Crystal	Space group	Case	Method	Remark	Surface energy γ [J m⁻²]
HfFe4Si2(110) surface	Pnnm, no. 58	-	r2SCAN meta-GGA	-	2.33
Ca5P3	C2/m	(001) surface	r2SCAN meta-GGA	-	0.74
CaSnN2	R-3m	(10-14) surface	r2SCAN meta-GGA	-	0.91
akimotoite (magnesium metasilicate)	-	(10-11) surface	r2SCAN meta-GGA	-	1.28
MnOs2O6(11-1) surface	C2/m, no. 12	-	r2SCAN meta-GGA	-	1.17
hexagonal barium titanium sulfide(11-20) surface	P6_3cm, no. 185	-	r2SCAN meta-GGA	-	0.31
NaFeSe2(02-21) surface	R3, no. 146	-	r2SCAN+rVV10	perhaps lowered by a distortion	0.50
Zn2Co3IrS8(100) surface	P-43m, no. 215	no spin	r2SCAN meta-GGA	-	0.95